First-principles data

Calculations on monoclinic Nb1 Se4 Ti1 (P2/m) with LDA (VWN) yield a near-Fermi-level density of states (DOS, window half-width ≈ 0.2 eV) of 0.520 states/eV per atom. Calculations on monoclinic As4 Ba3 In2 (C2/c) with r2SCAN+D4 yield an enthalpy of formation of -1.1 eV per atom. Calculations on niobium gallium carbide MAX phase (P63/mmc) (+2.4% biaxial strain in the (11-20) plane) with r2SCAN+D3(BJ)-ATM yield an average volume per atom of 15 A^3/atom. With HSE06, we obtain for trigonal As2 K1 Na1 Zn2 (P-3m1) (remark: doubtful: it includes the strain energy of another functional's geometry) an enthalpy of formation of -0.5 eV per atom. Calculations on rhombohedral La2 Pt1 S1 (R-3m) with PET-OMat-S (machine-learned potential) (remark: without LO-TO splitting) yield a highest-frequency Γ mode without LO–TO splitting of 200 1/cm. Calculations on rhombohedral Ag2 Cd1 La1 (R-3m) with PET-OMAD-S (machine-learned potential) yield an average volume per atom of 23 A^3/atom. Calculations on cubic Cu4 Li1 Y1 (F-43m) with MACE-MPA-0 (machine-learned potential) yield a bulk modulus B0 of 73 GPa. With PBEsol+D3(BJ), we obtain for orthorhombic Cs2 P2 Si1 (Ibam) an enthalpy of formation of -0.6 eV per atom. With r2SCAN+rVV10, we obtain for CaZn2Al2 (I4/mmm) an enthalpy of formation of -0.3 eV per atom. With RPA@r2SCAN, we obtain for monoclinic As1 B2 P1 (Cm) a mixing energy relative to BP and BAs in the P63mc structure of 19.35 meV/atom. Calculations on Ruddlesden-Popper barium orthostannate (I4/mmm) with r2SCANh+SOC yield a theoretical energy gap of 4.3 eV. Calculations on Zr2AgAs4 (P-4m2) with PET-OMat-S (machine-learned potential) yield an enthalpy of formation of -0.6 eV per atom.